Simulation summary

formula & space group & functional & result \\
\hline
CaRh2GaGe & I4mm & r²SCAN & unscreened intraband plasma energy 4.46 eV; minimum Drude plasma frequency over polarization directions 3.99 eV; lowest bulk plasmon energy 14.34 eV; plasmonic quality factor −ε$_1$/ε$_2$ at 633 nm 0.04; solar absorptance of an opaque sample 45 %; visible transmittance T$_{vis}$ at a film thickness of 10 nm 29 % \\
Sr$_6$RhPd intermetallic & C2/m, no. 12 & r²SCAN+rVV10 & unscreened intraband plasma energy 2.45 eV; minimum Drude plasma frequency over polarization directions 2.21 eV; lowest bulk plasmon energy 5.49 eV; plasmonic quality factor −ε$_1$/ε$_2$ at 633 nm 0.67; solar absorptance of an opaque sample 41 %; visible transmittance T$_{vis}$ at a film thickness of 10 nm 52 % \\
Ti$_2$CuSi$_4$ (titanium copper silicide) & Cmcm, no. 63 & r²SCAN & unscreened intraband plasma energy 2.87 eV; minimum Drude plasma frequency over polarization directions 1.71 eV; lowest bulk plasmon energy 19.16 eV; solar absorptance of an opaque sample 45 %; visible transmittance T$_{vis}$ at a film thickness of 10 nm 19 %; hyperbolic bandwidth 0.00 eV \\
CaZnGa$_3$ intermetallic & I4mm, no. 107 & r²SCAN & unscreened intraband plasma energy 5.52 eV; minimum Drude plasma frequency over polarization directions 2.86 eV; lowest bulk plasmon energy 13.24 eV; plasmonic quality factor −ε$_1$/ε$_2$ at 633 nm 0.12; solar absorptance of an opaque sample 38 %; visible transmittance T$_{vis}$ at a film thickness of 10 nm 16 % \\
As1 Ge2 Ni6 & P$\bar{6}$2m, no. 189 & r²SCAN & unscreened intraband plasma energy 3.92 eV; minimum Drude plasma frequency over polarization directions 3.74 eV; lowest bulk plasmon energy 19.96 eV; plasmonic quality factor −ε$_1$/ε$_2$ at 633 nm 0.25; solar absorptance of an opaque sample 42 %; visible transmittance T$_{vis}$ at a film thickness of 10 nm 25 % \\
PtIn intermetallic & P6$_3$/mmc, no. 194 & r²SCAN & unscreened intraband plasma energy 6.76 eV; minimum Drude plasma frequency over polarization directions 5.28 eV; lowest bulk plasmon energy 11.63 eV; plasmonic quality factor −ε$_1$/ε$_2$ at 633 nm 0.31; solar absorptance of an opaque sample 37 %; visible transmittance T$_{vis}$ at a film thickness of 10 nm 31 % \\
La$_2$Au$_3$Sn intermetallic & Pmm2, no. 25 & r²SCAN & unscreened intraband plasma energy 3.44 eV; minimum Drude plasma frequency over polarization directions 2.62 eV; lowest bulk plasmon energy 11.27 eV; plasmonic quality factor −ε$_1$/ε$_2$ at 633 nm 0.04; solar absorptance of an opaque sample 44 %; visible transmittance T$_{vis}$ at a film thickness of 10 nm 33 % \\
CrB-type YbSi & Cmcm, no. 63 & r²SCAN & unscreened intraband plasma energy 2.68 eV; minimum Drude plasma frequency over polarization directions 2.22 eV; lowest bulk plasmon energy 14.43 eV; solar absorptance of an opaque sample 55 %; visible transmittance T$_{vis}$ at a film thickness of 10 nm 37 %; hyperbolic bandwidth 0.00 eV \\
Sc$_2$Pd$_6$Ga intermetallic & R$\bar{3}$m, no. 166 & r²SCAN & unscreened intraband plasma energy 4.55 eV; minimum Drude plasma frequency over polarization directions 3.51 eV; lowest bulk plasmon energy 8.67 eV; solar absorptance of an opaque sample 40 %; visible transmittance T$_{vis}$ at a film thickness of 10 nm 18 %; hyperbolic bandwidth 0.00 eV \\
La$_4$CoBi intermetallic & C2/c, no. 15 & r²SCAN & unscreened intraband plasma energy 1.98 eV; minimum Drude plasma frequency over polarization directions 1.44 eV; lowest bulk plasmon energy 11.14 eV; solar absorptance of an opaque sample 46 %; visible transmittance T$_{vis}$ at a film thickness of 10 nm 25 %; hyperbolic bandwidth 0.00 eV \\
NdRh3Si2 & Imma, orthorhombic & r²SCAN & unscreened intraband plasma energy 2.82 eV; minimum Drude plasma frequency over polarization directions 2.17 eV; lowest bulk plasmon energy 17.85 eV; solar absorptance of an opaque sample 46 %; visible transmittance T$_{vis}$ at a film thickness of 10 nm 23 %; hyperbolic bandwidth 0.00 eV \\
Ru2ZrIn & P4/mmm & r²SCAN & unscreened intraband plasma energy 4.68 eV; minimum Drude plasma frequency over polarization directions 4.20 eV; lowest bulk plasmon energy 12.88 eV; solar absorptance of an opaque sample 49 %; visible transmittance T$_{vis}$ at a film thickness of 10 nm 22 %; hyperbolic bandwidth 0.00 eV \\
Mg$_3$NbPd$_4$ intermetallic & P4/mmm, no. 123 & r²SCAN & unscreened intraband plasma energy 5.30 eV; minimum Drude plasma frequency over polarization directions 5.10 eV; lowest bulk plasmon energy 9.57 eV; plasmonic quality factor −ε$_1$/ε$_2$ at 633 nm 0.47; solar absorptance of an opaque sample 32 %; visible transmittance T$_{vis}$ at a film thickness of 10 nm 27 % \\
Ge1 Ni5 P2 & Immm, no. 71 & r²SCAN & unscreened intraband plasma energy 4.70 eV; minimum Drude plasma frequency over polarization directions 4.31 eV; lowest bulk plasmon energy 20.36 eV; plasmonic quality factor −ε$_1$/ε$_2$ at 633 nm 0.23; solar absorptance of an opaque sample 38 %; visible transmittance T$_{vis}$ at a film thickness of 10 nm 30 % \\
SrPd4In6 & I-42m & r²SCAN & unscreened intraband plasma energy 3.53 eV; minimum Drude plasma frequency over polarization directions 3.37 eV; lowest bulk plasmon energy 11.14 eV; solar absorptance of an opaque sample 41 %; visible transmittance T$_{vis}$ at a film thickness of 10 nm 20 %; hyperbolic bandwidth 0.00 eV \\
La3Y5Se8 & R-3m & r²SCAN+rVV10 & unscreened intraband plasma energy 5.44 eV; minimum Drude plasma frequency over polarization directions 5.35 eV; lowest bulk plasmon energy 2.71 eV; width of the transparency window above the plasmon 0.00 eV; plasmonic quality factor −ε$_1$/ε$_2$ at 633 nm 1.2; solar absorptance of an opaque sample 35 % \\